DFT (r2SCAN) predicts that Ti₄Mn₃Pd (space group #123) (under uniaxial strain of +1.6% in the [110] direction, other dimensions fixed) (remark: doubtful) has a mean NN distance of 2.625 angstrom, a minimum first-shell distance around Mn of 2.600 angstrom and a largest Mn–ligand distance in the first coordination shell of 2.700 angstrom.
DFT (PBEsol) predicts that Ca₂NCl (calcium nitride chloride) (space group #166) (strained +1.5% in shear between [11̄00] and [112̄0]) has a mean NN distance of 2.534 angstrom, a minimum first-shell distance around Cl of 2.916 angstrom and a largest Cl–ligand distance in the first coordination shell of 2.932 angstrom.
DFT (PBEsol) gives TiMnCo4Pb2 (space group P4/nmm) (on the lattice of TiMnCo4Sn2) a mean NN distance of 2.571 angstrom and an average first-shell bond length around the Pb site of 2.687 angstrom.
hybrid DFT (HSE06) gives BaZnO₂ (barium zinc oxide) (space group #152) (-2.4% equibiaxial strain in (101̄0), other strain components zero) a mean NN distance of 2.079 angstrom, a minimum first-shell distance around Zn of 1.906 angstrom and a largest Zn–ligand distance in the first coordination shell of 2.010 angstrom.
DFT (r2SCAN) predicts that Mg2Hf2Sc (space group I4/mmm) (on the lattice of Mg2Hf2Ti) has a mean NN distance of 3.018 angstrom and a ⟨d⟩ from the Sc site to its 12 NNs of 3.122 angstrom.
r²SCAN+rVV10 gives IrTe6Br3 (space group R-3c) (on the lattice of IrTe6I3) a mean NN distance of 2.766 angstrom and a ⟨d⟩ from the Br site to its 2 NNs of 2.943 angstrom.
DFT (r2SCAN) predicts that InBiS₂ (space group #166) (+2.4% equibiaxial strain in (0001), other strain components zero) has a mean NN distance of 2.679 angstrom, a minimum first-shell distance around Bi of 2.793 angstrom and a largest Bi–ligand distance in the first coordination shell of 2.793 angstrom.
DFT (PBEsol) gives Sc3Ag2In (space group P4/mmm) (on the lattice of Sc3Zn2In) a mean NN distance of 2.899 angstrom and a ⟨d⟩ from the Ag site to its 14 NNs of 3.090 angstrom.
DFT (r2SCAN) gives CoB (cobalt monoboride) (space group #62) (+1.5% equibiaxial strain in (100), other strain components zero) a mean NN distance of 1.967 angstrom, a minimum first-shell distance around B of 1.859 angstrom and a largest B–ligand distance in the first coordination shell of 2.146 angstrom.
hybrid DFT (HSE06) gives NaClF (space group #139) (biaxial ε_∥ = -1.6%, (110) plane) (remark: doubtful: the cell may not be fully relaxed) a mean NN distance of 2.187 angstrom and a minimum first-shell distance around Na of 2.287 angstrom.
DFT (r2SCAN) gives TiMoGe (space group Pnma) (+2% uniaxial strain along [010], other dimensions held) a mean NN distance of 2.585 angstrom, a minimum first-shell distance around Ge of 2.545 angstrom and a largest Ge–ligand distance in the first coordination shell of 2.832 angstrom.
DFT (r2SCAN) predicts that LaPtAlGe (space group #63) (under uniaxial strain of +2% in the [010] direction, other dimensions fixed) has a mean NN distance of 2.703 angstrom, a minimum first-shell distance around Ge of 2.497 angstrom and a largest Ge–ligand distance in the first coordination shell of 2.602 angstrom.
DFT (r2SCAN) gives HfCuF₆ (space group #166) (using the HfAgF₆ cell parameters) a mean NN distance of 1.973 angstrom and a ⟨d⟩ from the Cu site to its 6 NNs of 1.974 angstrom.
DFT (r2SCAN) gives HfZr₃Pb₂As₂ (space group #156) (using the HfZr₃Sb₂As₂ cell parameters) a mean NN distance of 2.743 angstrom and a ⟨d⟩ from the Pb site to its 6 NNs of 2.966 angstrom.
DFT (PBEsol) gives Co₁₂Ag₃Pd (space group #187) (using the Co₁₂Cu₃Pd cell parameters) a mean NN distance of 2.379 angstrom and a ⟨d⟩ from the Ag site to its 12 NNs of 2.554 angstrom.
hybrid DFT (HSE06) predicts that Ba₂LaTaO₆ (space group #14) (+2.4% equibiaxial strain in (010), other strain components zero) has a mean NN distance of 2.211 angstrom, a minimum first-shell distance around La of 2.408 angstrom and a largest La–ligand distance in the first coordination shell of 2.455 angstrom.
DFT (r2SCAN) gives Zr8Co3Cu (space group C222) (+1% biaxial strain in the (010) plane, other dimensions held) a mean NN distance of 2.713 angstrom, a minimum first-shell distance around Zr of 2.679 angstrom and a largest Zr–ligand distance in the first coordination shell of 3.530 angstrom.
DFT (r2SCAN) gives Sr₂ScTaO₆ (space group #123) (under uniaxial strain of +1.5% in the [001] direction, other dimensions fixed) a mean NN distance of 2.144 angstrom, a minimum first-shell distance around Ta of 1.958 angstrom and a largest Ta–ligand distance in the first coordination shell of 2.023 angstrom.
hybrid DFT (HSE06) gives CaMg₅As₄ (space group #164) (+2% equibiaxial strain in (0001), other strain components zero) a mean NN distance of 2.738 angstrom, a minimum first-shell distance around Ca of 3.113 angstrom and a largest Ca–ligand distance in the first coordination shell of 3.113 angstrom.
DFT (r2SCAN) gives WNi₇ (space group #139) (using the WPd₇ cell parameters) a mean NN distance of 2.657 angstrom and a ⟨d⟩ from the Ni site to its 12 NNs of 2.786 angstrom.
hybrid DFT (HSE06) predicts that TlHBr₂ (space group #140) (strained +4.5% in shear between [110] and [001]) has a mean NN distance of 2.134 angstrom, a minimum first-shell distance around Tl of 3.444 angstrom and a largest Tl–ligand distance in the first coordination shell of 3.575 angstrom.
DFT (PBEsol) predicts that CsErO₂ (space group #166) (using the CsScO₂ cell parameters) has a mean NN distance of 2.391 angstrom and a ⟨d⟩ from the Er site to its 6 NNs of 2.224 angstrom.
DFT (r2SCAN) predicts that CoPtAs (space group #216) (using the CoNiAs cell parameters) has a mean NN distance of 2.325 angstrom and a ⟨d⟩ from the Pt site to its 4 NNs of 2.325 angstrom.
DFT (r2SCAN) predicts that L12 Ag₃In (under uniaxial strain of +2.4% in the [110] direction, other dimensions fixed) has a mean NN distance of 2.961 angstrom, a minimum first-shell distance around Ag of 2.961 angstrom and a largest Ag–ligand distance in the first coordination shell of 3.033 angstrom.